{"compound": "HfF₄ (1̄11) surface", "system": "top Hf atom (originally bonded to 6 F) carrying 3 acac (the surface has 3 F fewer), cell area 1.78 nm²", "method": "r2SCAN+rVV10", "remark": "a state may be metastable", "Bader partial charge on the hafnium atom [e]": 2.88, "total Bader charge of the ligands [e]": -1.77, "displacement of the Hf atom away from the surface [angstrom]": 0.05, "shortest Hf–surface bond length [angstrom]": 2.14, "number of surface bonds retained by the Hf atom": 4}